1. Co1 Cu4 (space group R-3m, No. 166), (0001) face, 10.3 Å slab: r²SCAN net magnetic moment μ 0.4 μB per atom
2. Nb5 S2 (space group I4/mmm, No. 139): SCAN+rVV10 DOS within ~0.2 eV of EF 0.664 states/eV per atom
3. B1 Co2 Fe1 (space group Pnma, No. 62), (010) face, 6.5 Å slab: r²SCAN work function 4.1 eV
4. Ge1 Ir1 Ti1 (space group Pnma, No. 62): HSE DOS within ~0.4 eV of EF 0.520 states/eV per atom
5. Ti3Cu2O (space group P4132): GGA-PBEsol volume 12 Å³/atom
6. Ga1 Rh3 (space group Pm-3m, No. 221), (311) face, 11.4 Å slab: r²SCAN DOS within ~0.2 eV of EF 1.160 states/eV per atom
7. Nb1 O3 Sr1 (space group I4/mcm, No. 140), neutral H in an interstitial position, 30-atom supercell: r²SCAN DOS within ~0.4 eV of EF 0.239 states/eV per atom
8. Mg4Sc4CoNi (space group Cmmm): GGA-PBEsol mean interatomic distance between nickel and its 8 nearest neighbouring atoms 2.680 Å
9. A15 Nb3In, Ta dopant on an In site, 1/8 substitution: GGA-PBEsol substitutional energy -0.6 eV
10. Hf4AuGeN2 (space group P-6m2), neutral Au vacancy, 32-atom cell: HSE12 DOS within ~0.4 eV of EF 0.312 states/eV per atom
11. In1 Mg7 (space group Fm-3m, No. 225), neutral missing In atom, 64-atom supercell: HSE12 (remark: doubtful) DOS within ~0.4 eV of EF 0.331 states/eV per atom
12. Mg2 Pd9 Ta1 (space group P4/mmm, No. 123), In dopant on a Mg site, 1/8 substitution: r²SCAN substitutional energy -0.2 eV
13. half-Heusler TiPtGe (space group F-43m), Na substituting for Pt, 1 in 8: r²SCAN total spin moment ms of the cell 1 μ_B, highest spin moment of any atom 0.175 μ_B
14. Al1 Nb5 Pt1 W1 (space group Pmm2, No. 25): GGA-PBEsol E_form -0.3 eV per atom
15. Hf2 N2 Ti1 Zr1 (space group Amm2, No. 38), neutral Hf on the Zr site, vs. pure elements, 24 atoms/cell: r²SCAN E_form 0.0 eV
16. N2 O1 Ti6 (space group P-31m, No. 162), (10-10) face, 13.4 Å slab: GGA-PBEsol DOS within ~0.2 eV of EF 0.790 states/eV per atom
17. V3Rh2 (space group I4/mmm): r²SCAN volume 13 Å³/atom
18. In1 Ni3 (space group Pm-3m, No. 221): HSE DOS within ~0.4 eV of EF 0.330 states/eV per atom, spin polarization near the Fermi level -17.76 %, highest spin moment of any atom 0.570 μ_B
19. Fe2 Mn1 Ni3 Pd3 (space group R32, No. 155): HSE DOS within ~0.4 eV of EF 0.342 states/eV per atom, spin polarization near the Fermi level -39.88 %, highest spin moment of any atom 4.221 μ_B, ΔE_mix vs. P-6m2 FePdNi and P-6m2 MnPdNi -33.96 meV per atom
20. Al7 Ba3 Mg2 (space group C2/m, No. 12), neutral H in an interstitial position, 36-atom supercell: HSE DOS within ~0.4 eV of EF 0.371 states/eV per atom
21. YZr2N3 (space group I4/mmm), (001) surface, 20.9 Å film: r²SCAN+D3(BJ) work function 2.1 eV
22. Al1 Mn1 V4 (space group P4/mmm, No. 123): MS0 DOS within ~0.4 eV of EF 1.112 states/eV per atom
23. WRh2Cu, (100) film, about 8 Å thick ({110} on the underlying tetragonal axes): BEEF-vdW DOS within ~0.2 eV of EF 1.045 states/eV per atom
24. Zr4C2N (space group Cmmm): WC DOS within ~0.4 eV of EF 0.339 states/eV per atom